First-principles data

the reaction MoOF* → MoO* + F* on Mo(111); r²SCAN+rVV10//rev-vdW-DF2 (remark: the same calculation in rev-vdW-DF2 missed its lab check); activation barrier from the adsorbed reactant 0.53 eV
*CHNH → *CH + *NH on the Si-terminated (101̄2) facet of TaSi₂; r²SCAN+rVV10//rev-vdW-DF2 (remark: the same calculation in rev-vdW-DF2 missed its lab check); activation barrier from the adsorbed reactant 0.59 eV
(CH₃)₂NNH₂* → N(CH₃)₂* + NH₂* on Ir(111); r²SCAN+rVV10//rev-vdW-DF2 (remark: the same calculation in rev-vdW-DF2 missed its lab check); activation barrier from the adsorbed reactant 0.29 eV; energy of the transition state relative to the gas-phase reactant -1.91 eV
reaction CNH₂* → NH₂* + C* on the Si-terminated tetragonal WSi₂(112) surface; r²SCAN+rVV10//rev-vdW-DF2 (remark: the same calculation in rev-vdW-DF2 missed its lab check; the surface itself rearranges); activation barrier from the adsorbed reactant 1.00 eV